{"formula": "ordered K0.5Na0.5H", "sg": "P4/mmm, tetragonal", "xc": "PET-OMAD-S (machine-learned potential)", "Voigt–Reuss–Hill shear modulus [GPa]": 13.10, "E_VRH [GPa]": 31.02, "mixing energy relative to NaH and KH in the Fm-3m structure [meV/atom]": 46.92, "Poisson's ratio (Hill)": 0.184, "v_L (polycrystal) [km s⁻¹]": 4.818, "transverse elastic wave velocity in the polycrystal [km s⁻¹]": 2.999}
{"formula": "TiGe2O6", "sg": "C2/c", "xc": "r²SCAN", "mean bond length at the Ti site for 6-fold coordination [Å]": 1.982}
{"formula": "B20 CoGe", "case": "(001) slab, 4.6 Å film", "xc": "GGA-PBEsol", "remark": "doubtful: it includes the strain energy of another functional's geometry", "surface energy per unit area [J/m^2]": 1.54}
{"formula": "SrPbHfTiO6", "sg": "I-4, tetragonal", "xc": "LDA+U", "remark": "doubtful: the cell and its end members may not have kept one structure", "mixing energy relative to Sr2HfTiO6 and Pb2HfTiO6 in the I4/m structure [meV/atom]": -0.336}
{"formula": "ScTeI", "case": "Sb-for-Te substitution in a sheet, 25% Sb", "xc": "TPSS", "remark": "doubtful", "WF [eV]": 5.50}
{"formula": "zirconium tantalum carbide ZrTa2C3", "sg": "Pmmn, orthorhombic", "xc": "r²SCAN", "density of states within about 0.4 eV of the Fermi energy [states/eV per atom]": 0.276}
{"formula": "HfGeO4", "sg": "I41/a, tetragonal", "case": "(001) slab, 5.2 Å film", "xc": "HSE06@PBE", "theoretical bandgap [eV]": 5.27}
{"formula": "Sr3CaHF7", "sg": "Amm2, orthorhombic", "case": "neutral interstitial Ca, 24-atom cell, from the pure elements", "xc": "GGA-PBEsol", "energy of formation [eV]": 3.50}
{"formula": "alpha-HAlO2", "case": "(010) slab, 5.7 Å film", "xc": "WC", "valence band maximum below the vacuum level [eV]": 7.28}
{"formula": "ZnCdTe2", "sg": "P-4m2", "xc": "r²SCAN", "remark": "doubtful: it includes the strain energy of another functional's geometry", "mixing energy relative to ZnTe and CdTe in the F-43m structure [meV/atom]": 12.44}
{"formula": "TiRu3O8", "sg": "R-3", "case": "neutral H interstitial, 24-atom cell", "xc": "GGA-PBEsol", "density of states within about 0.4 eV of the Fermi energy [states/eV per atom]": 0.612}
{"formula": "hafnium platinum silicide HfPtSi", "sg": "F-43m, cubic", "case": "(110) slab, 10.8 Å film", "xc": "HSE06@PBE", "remark": "doubtful: the step to a band edge, which was taken from another method's bands, may not hold here", "valence band maximum below the vacuum level [eV]": 4.23}